Crystal; Theory; Minimum adsorbate–surface Zr–Al distance [Å]; Shortest Zr_ads–Zr_surf distance [Å]; Minimum adsorbate–surface C–Al distance [Å]; Minimum adsorbate–surface F–Al distance [Å]; Zr–C bond length in the adsorbate [Å]; C-C bond length of the adsorbed species [Å]
Zr(C2H5)F3 adsorbed on Al-terminated D023-ZrAl3(110); rev-vdW-DF2; 2.90; 2.91; 2.22; 1.89; 2.41; 1.54